crystal, space group, method, result, measured
BeTe, P4₂/mnm, hybrid DFT (HSE06), "calculated smallest direct band-gap energy Eg,dir 2.91 eV; calculated energy gap including spin-orbit interaction 2.32 eV; density 4.84 g cm⁻³; energy above the convex hull of competing phases 69 meV per atom", "BeTe (F-43m): band gap 2.8 eV (indirect); BeTe (zinc blende, F-43m): smallest direct gap 4.1 eV (300 K, optical reflection); BeTe (zincblende, F-43m): density 5.09 g/cm³ (calculated density)"
Cd2Au2O7, Imma, hybrid DFT (HSE06), calculated bandgap 1.7 eV, -
Zn3MoN4, Pmn21, "the study of doping limits (r²SCAN+rVV10, against HSE06's band edges)", p-type Fermi-level pinning energy above the valence-band maximum 0.90 eV; n-type pinning energy below the CBM -0.02 eV; larger of the doping-limit offsets EC − E_lim(n) and E_lim(p) − EV 0.90 eV, -
rock-salt MgS, Fm3̄m, r²SCAN+rVV10, E_form -1.7 eV atom⁻¹, "formation enthalpy -346 kJ/mol, or -1.793 eV/atom (298.15 K)"
Al₂SnS₄, Pccn, r²SCAN+rVV10, bulk modulus K 28 GPa, -
Pb₁₆PdZr₃Ti₁₂O₄₈, P4mm, r²SCANh, calculated bandgap 1.9 eV, -
MgAs₂O₆, C2/c, hybrid DFT (HSE06), net magnetic moment μ 0.0 μB per atom, -
TlScTe₂, R3̄m, r²SCAN+rVV10, modulus of elasticity in shear 24 GPa; E 59 GPa, -